r2SCAN+rVV10 gives LiSnP (P63mc) a lowest optical vibration at Γ of 33 cm⁻¹ and a highest vibration at Γ, with the longitudinal shift of 326 cm⁻¹.
r2SCAN+rVV10 gives YBr4O(ClO2) (Pc) a lowest optical vibration at Γ of 21 cm⁻¹ and a highest vibration at Γ, with the longitudinal shift of 829 cm⁻¹.
r2SCAN+rVV10 gives sodium hexafluoroaluminate (No. 146) a lowest optical vibration at Γ of 96 cm⁻¹ and a highest vibration at Γ, with the longitudinal shift of 683 cm⁻¹.
r2SCAN+rVV10 gives lithium hexafluorophosphate (No. 148) a lowest optical vibration at Γ of 42 cm⁻¹ and a highest vibration at Γ, with the longitudinal shift of 956 cm⁻¹.